DFT results

Compound & Space group & Case & Functional & Remark & Result \\
\hline
a free-standing (111) film of 6 cation layers cut from polar orthorhombic (Pca21) ZrO2 & - & polar axis c, with 1 × (OH⁻ added on the positive face and H⁺ added on the negative face), doped with 1 La for Zr and 1 interstitial H per 46 Å² cell, dopants in the outermost cation layer at the polarization's positive face & one-shot HSE06 on r2SCAN+rVV10 orbitals and geometries & not checked against measurements & solution energy E$_{sol}$ referenced to h-La$_2$O$_3$, H$_2$O and m-ZrO$_2$ -2.134 eV per La \\
amorphous In-Ga-O with In:Ga = 1:5 & - & Ga atom (bonded to 5 O; 3.39 Å from the defect) at an O vacancy holding one H (charge -1; as H on metal; the missing O was bonded to 3 Ga; nearest metals Ga at 1.8 Å, Ga at 1.8 Å, Ga at 2.6 Å, Ga at 3.4 Å and Ga at 3.5 Å) & HSE06 on r2SCAN geometries & such values missed their lab check; a learned potential made the glass; metals trap two of the electrons, and in HSE06 such forms are almost never as stable as charge +1; includes a lasting rearrangement of the glass & ⁷¹Ga quadrupolar coupling constant C_Q 28.8 MHz \\
o-HfO$_2$ & Pca2$_1$ & interstitial O adjacent to interstitial O, charge +2, at a 3-fold site of O, C1 symmetry, atom: the O with the shortest nearest-neighbour distance of the defect's 3, with 1 O and 4 Hf as neighbours & r²SCAN & - & largest wavenumber from the one-atom partial Hessian (rest of the lattice frozen) 760 1/cm; single-atom vibrational frequency along the axis of intermediate stiffness with all other atoms frozen 487 1/cm; lowest vibrational wavenumber from the single-atom partial Hessian (all other atoms frozen) 296 1/cm \\
bilayer of GaSe-type GaInSe2 (Se-Ga-In-Se from the bottom) on GaSe-type GaInSe2 (Se-In-Ga-Se from the bottom) with its upper layer shifted 5/6 of the cell's long diagonal from AbbA AccA stacking & - & sites lettered from the bottom, anions in capitals, AbbA BaaB is at 1/3 & r2SCAN+rVV10 & not checked against measurements & energy referenced to the AbbA BaaB stacking configuration 49.43 meV per unit cell; d$_{int}$ (distance between the layers' facing atomic planes) 3.654 Å \\
Mn diffusion in bulk bcc Mo & - & - & RPBE & the same calculation in r2SCAN missed its lab check & E$_m$ of the substitutional Mn–Mo vacancy pair 1.13 eV \\
amorphous indium gallium zinc oxide with an atomic ratio of In:Ga:Zn = 2:3:1 & - & Zn atom (bonded to 4 O; 3.89 Å from the defect) at interstitial H (charge -1; as a hydroxyl; nearest metals In at 2.6 Å, In at 2.7 Å, In at 2.7 Å, In at 2.8 Å and In at 2.9 Å) & r²SCAN & such values missed their lab check; a learned potential made the glass; it may ionize in a larger cell; metals trap two of the electrons, and in HSE06 such forms are almost never as stable as charge +1; includes a lasting rearrangement of the glass & C_Q (e²qQ/h) of ⁶⁷Zn -19.3 MHz; EFG tensor asymmetry 0.79 \\
aqueous-phase scission of the tantalum–oxygen bond in TaO(OH)$_2$-OTaO(OH)$_2$ (a molecular model for Ta$_2$O$_5$) by NH$_3$ & - & microsolvated by 3 extra waters, 1 mol/L etchant, metal binds the entering ligand first & ωB97M-V/SMD//B3LYP-D4 & this method missed its lab check; the metal has fewer neighbors than in many solids, so may react far more easily than its film; the metal may hold too few waters; ωB97M-V's barriers on metals are below measured ones; forms with a further bridge, which can be much lower, were left out & gas-phase electronic term ΔE‡_gas of the Gibbs energy of activation at 25 °C 118.1 kJ/mol; implicit-solvent correction to the activation free energy at 25 °C -56.4 kJ/mol; zero-point component ΔE$_{ZPE}$ of the Gibbs activation energy at 25 °C 3.9 kJ/mol; thermal enthalpy term ΔH‡_therm of the Gibbs energy of activation at 25 °C -3.8 kJ/mol \\
amorphous indium gallium zinc oxide with an atomic ratio of In:Ga:Zn = 2:1:3 & - & H atom (neighbours In at 1.89 Å (which has 5 O), In at 2.08 Å (4 O); nearest O at 2.67 and 2.73 Å) at an O vacancy holding one H (charge +1; as H on metal; the missing O was bonded to 3 In; nearest metals In at 2.1 Å, In at 2.2 Å, In at 2.6 Å, Ga at 2.7 Å and Ga at 3.2 Å) & HSE06 on r2SCAN geometries & such values missed their lab check, which had only other elements; a learned potential made the glass & ²H quadrupole coupling C_Q (eQV_zz/h) 0.048 MHz; EFG tensor asymmetry 0.23 \\